{"compound": "monoclinic C3 Ge2 Si5", "space_group": "#8", "method": "DFT (LDA)", "remark": "doubtful: it includes the strain energy of another functional's geometry", "energy of formation [eV/atom]": 0.15}
{"compound": "ZrTiSn2Se8", "space_group": "P2/m", "system": "sheet, 2 layers", "method": "LDA (VWN)", "density of states within about 0.2 eV of the Fermi level [states/eV per atom]": 0.259}
{"compound": "tetragonal zirconium vanadium fluoride ZrVF₆", "space_group": "#139", "method": "DFT-PBEsol", "lattice constant a [Å]": 5.709, "lattice constant c [Å]": 8.070}
{"compound": "monoclinic tungsten molybdenum sulfide WMoS₄", "space_group": "#12", "system": "two-dimensional (2D) nanosheet, layer count 2", "method": "DFT (LDA)", "electron affinity [eV]": 4.41}
{"compound": "CdI2-type magnesium diiodide", "system": "two-dimensional (2D) nanosheet, 1L", "method": "DFT (LDA)", "electron affinity [eV]": 2.91}
{"compound": "trigonal hafnium zirconium chloride HfZrCl₆", "space_group": "#162", "method": "PBE+D3(BJ)", "volume [Å³/atom]": 25.9}
{"compound": "trigonal Al6 As5 Sb1 (101̄0) surface", "space_group": "#157", "system": "6.1 Å slab", "method": "DFT-PBEsol", "computed band gap [eV]": 0.73}
{"compound": "CaSeO3", "space_group": "Pnma", "system": "(110) surface, 10.3 Å film", "method": "DFT-PBE", "surface energy [J/m2]": 0.41}
{"compound": "chalcopyrite cadmium germanium diarsenide (110) surface", "system": "12.6 Å slab", "method": "DFT-PBE", "computed band gap [eV]": 0.67, "lab value": "bulk CdGeAs2 (chalcopyrite, I-42d): band gap 0.53 eV (298 K)"}
{"compound": "hcp indium metal", "method": "DFT (LDA)", "density of states within about 0.4 eV of the Fermi level [states/eV per atom]": 0.484}
{"compound": "rhombohedral RuCuAl₄ intermetallic", "space_group": "#166", "system": "zinc substitutional on copper, 25% Zn substitution", "method": "DFT-PBE", "density of states within about 0.4 eV of the Fermi level [states/eV per atom]": 0.403}
{"compound": "rhombohedral indium scandium oxide InScO₃", "space_group": "#161", "method": "DFT-HSE06", "computed widest gap near the Fermi level [eV]": 4.184, "computed gap between filled and empty levels [eV]": 4.184}
{"compound": "monoclinic tungsten molybdenum silicide W₃MoSi₈", "space_group": "#10", "system": "indium substitutional on silicon (site 1 of 4), 12.5% In substitution", "method": "DFT-PBEsol", "lattice constant a [Å]": 4.627, "lattice constant b [Å]": 4.561, "lattice constant c [Å]": 8.003, "mean distance from the doped site to its 10 nearest neighbours [Å]": 2.721, "change in volume per atom [%]": 5.502}
{"compound": "wurtzite aluminum monophosphide (112̄0) surface", "system": "7.8 Å slab", "method": "PBE0@PBE", "electron affinity [eV]": 3.36}
{"compound": "ε-FeSi", "space_group": "P213", "system": "(001) surface, 4.4 Å film", "method": "SevenNet-l3i5 (machine-learned potential)", "surface energy [J/m2]": 1.94}
{"compound": "elemental tantalum (Ta)", "system": "slab cut parallel to the (111) plane, thickness ~10 Å, Nb replacing the outermost Ta atoms", "method": "DFT-PBE", "work function [eV]": 3.71}